{"compound": "pristine rutile GeO2(110) after substitution of 2 Br for each of 5.6 O/nm²", "system": "reaction O(surface) + 2 HBr(g) → 2 Br(surface) + H2O(g), 1.07 nm² surface cell", "method": "r2SCAN+rVV10", "remark": "not checked against measurements; a rebuilt layer, which a real surface needn't reach; sensitive to the slab's thickness", "average ΔE of reaction over the coverage range from zero to the present coverage [eV]": -0.79, "interval-averaged reaction energy (coverage from 3.7/nm² to the current coverage) [eV]": -1.04}
{"compound": "(111)-oriented Si slab with each top Si atom singly terminated by H", "system": "one impact of a neutral 25 eV Ar atom, incident along the surface normal, on a trajectory passing 1.72 Å from the H atom 1.5 Å above the top and 1.72 Å from the Si atom at the top, substrate at 0 K, at the moment of maximum force on the projectile", "method": "r2SCAN", "remark": "not checked against measurements; one trajectory, not a mean", "potential energy change ΔE_pot from the resting slab and far-off projectile [eV]": 16.78}
{"compound": "adsorbed Si3H8 reacting with adsorbed Br to give adsorbed SiH3SiH2SiH2 plus adsorbed HBr on the Si-terminated (110) surface of Mo3Si precovered with 7.4 Br per nm²", "system": "surface cell area 1.35 nm²", "method": "rev-vdW-DF2", "remark": "not checked against measurements; it may split as it lands", "ΔEr (each adsorbed species calculated separately) [eV]": 0.32}
{"compound": "reaction Ir(EtCp)(chd)* → Ir(chd)* + (EtCp)* on Ir(211) precovered with 5.5 H per nm²", "system": "1.82 nm² cell, chd: 1,3-cyclohexadiene", "method": "rev-vdW-DF2", "remark": "this method missed its lab check on clean surfaces' barriers", "transition-state energy relative to the gas-phase reactant [eV]": -3.40, "change in transition-state energy from the clean surface, with both energies relative to the gas [eV]": 1.46}
{"compound": "baddeleyite-type hafnium oxide", "system": "interstitial nitrogen paired with tantalum at the hafnium position (N_i–Ta_Hf), 0 charge state, on the oxygen site with 3 hafnium neighbors between 2.04 and 2.14 Å", "method": "r2SCAN", "O Bader charge (one atom, 2.9 Å from the defect center) [e]": -1.33, "Hf Bader charge (one atom, 3.0 Å from the defect center) [e]": 2.61, "O Bader charge (one atom, 3.2 Å from the defect center) [e]": -1.27, "O Bader charge (one atom, 3.3 Å from the defect center) [e]": -1.29, "average partial charge from Bader analysis of 2 oxygen atoms 3.4 Å away from the defect center [e]": -1.31, "Hf Bader charge (one atom, 3.6 Å from the defect center) [e]": 2.66}
{"compound": "near-interface Ga vacancy in a pseudomorphic In0.5Ga0.5As/InP(001) heterostructure", "system": "d = 2.3 Å from interface 1 into In0.5Ga0.5As, NN: 4 As", "method": "HSE06", "remark": "one site in one model; one charge is only metastable; the defect moves or rebonds away from this site; not converged with the cell's size; this method missed its lab check", "ε(+2/+1) − E_VBM, InP [eV]": -0.08, "E_CBM(InP) − ε(+2/+1) [eV]": 1.40, "ε(+1/0) − E_VBM, In0.5Ga0.5As [eV]": 0.67, "E_CBM(In0.5Ga0.5As) − ε(+1/0) [eV]": -0.15, "ε(+1/0) − E_VBM, InP [eV]": 1.13, "E_CBM(InP) − ε(+1/0) [eV]": 0.19}
{"compound": "AuAl2", "space_group": "Fm-3m", "system": "fluorite-type structure, in shear on (001) along [110], other stresses relaxed", "method": "r2SCAN", "remark": "past the first instability in r2SCAN", "shear stress (true) at 28% applied shear strain [GPa]": 11.8}
{"compound": "amorphous In-Ga-Zn-O (In:Ga:Zn = 1:1:2)", "system": "O atom (bonded to 2 In and 1 Ga; 2.50 Å from the defect) at interstitial H (charge +1; as a hydroxyl; nearest metals Zn at 2.4 Å, In at 2.6 Å, In at 2.7 Å, Zn at 2.9 Å and Zn at 3.0 Å)", "method": "HSE06 on r2SCAN geometries", "remark": "such values missed their lab check; a learned potential made the glass", "C_Q(¹⁷O) [MHz]": 4.76}
{"compound": "GaN(10-10), with one F on each top Ga and one H on each top N, after adsorbing 8.1 HF per nm²", "system": "reaction HF(g) → HF(surface, split or whole), 0.99 nm² cell", "method": "RPBE//r2SCAN+rVV10", "remark": "not checked against measurements; a rebuilt layer, which a real surface needn't reach", "average ΔE of reaction over the coverage range from zero to the present coverage [eV]": -0.38, "interval-averaged reaction energy (coverage from 6.1/nm² to the current coverage) [eV]": -0.34}
{"compound": "tantalum carbide (TaC)", "space_group": "Fm-3m, no. 225", "system": "stretched along [111], otherwise unconstrained", "method": "r2SCAN", "remark": "past the first instability in r2SCAN", "d(Ta–C) of the most stretched bond at tensile strain ε = 27.5% [Å]": 2.387, "d(Ta–C) of the most stretched bond at tensile strain ε = 30% [Å]": 2.402, "d(Ta–C) of the most stretched bond at tensile strain ε = 32.5% [Å]": 2.417, "d(Ta–C) of the most stretched bond at tensile strain ε = 35% [Å]": 2.431, "d(Ta–C) of the most stretched bond at tensile strain ε = 37.5% [Å]": 2.447, "d(Ta–C) of the most stretched bond at tensile strain ε = 40% [Å]": 2.463}
{"compound": "*CH3OH → *CH2OH + *H on Ru(0001) predosed with fluorine to 11.8 atoms nm⁻²", "system": "surface cell area 1.02 nm²", "method": "harmonic transition-state theory on optB88-vdW//rev-vdW-DF2", "remark": "the same calculation in rev-vdW-DF2 missed its lab check on clean surfaces' barriers; the barrier may be too high, as the path starts above the reactants' lowest state", "200 °C forward rate constant, log10(k/s⁻¹)": -3.2, "300 °C forward rate constant, log10(k/s⁻¹)": -0.5, "400 °C forward rate constant, log10(k/s⁻¹)": 1.4}
{"compound": "wurtzite Zn0.67Mg0.33O with 8.33% of the anions replaced by S", "system": "zero stress, single Zn32Mg16O44S4 SQS, monodomain state", "method": "LDA", "remark": "not checked against measurements", "stiffness tensor element c11 [GPa]": 201, "stiffness tensor element c12 [GPa]": 118, "stiffness tensor element c13 [GPa]": 105, "stiffness tensor element c33 [GPa]": 200, "stiffness tensor element c44 [GPa]": 40}